{"formula": "bixbyite In2O3", "sg": "Ia-3", "case": "molybdenum dopant on an indium site, charge +2, spin 1/2, on the In site with 6 O at a mean 2.19 Å, about C2 symmetry, nucleus: In with 6 O at 2.16 to 2.31 Å, 3.82 Å from the atom with the most spin, mean of 2 alike", "xc": "r²SCAN on HSE06 geometries", "¹¹⁵In nuclear quadrupole coupling constant [MHz]": 163, "spin density integrated over the atom's Voronoi cell [electrons]": 0.001}
{"formula": "ZnGaInO4", "sg": "P2/m", "case": "vacancy-tungsten pair (v_In–W_In), Ga and Zn ordered in rows, charge +1, spin 1/2, on the In site with 6 O at a mean 2.19 Å and the In site with 6 O at a mean 2.19 Å, about C1 symmetry, nucleus: In with 6 O at 2.07 to 2.47 Å, 4.05 Å from the atom with the most spin", "xc": "HSE06", "¹¹⁵In nuclear quadrupole coupling constant [MHz]": -248, "η": 0.79, "spin density integrated over the atom's Voronoi cell [electrons]": 0.000}